r2SCAN+rVV10 predicts that a (71-2)-oriented surface of Ba6TeSe2S3 (No. 12) (top layer Ba2SeS (out of Ba6TeSe2S3), then Ba6TeSe2S3, from the bulk band edges) has an ionisation energy of 4.4 eV.

r2SCAN gives a (0001)-oriented surface of Pt3La7 (No. 186) (top layer half a layer of La, then 3 La) a work function φ of 2.6 eV.

r2SCAN predicts that a (10-10)-oriented surface of Ca5P3F (No. 193) (top layer P, then Ca) has a surface energy σ of 1.0 J/m^2.

r2SCAN gives the (011) surface of SrAgZn (Imm2) (ending in Sr over Zn) a work function φ of 2.5 eV.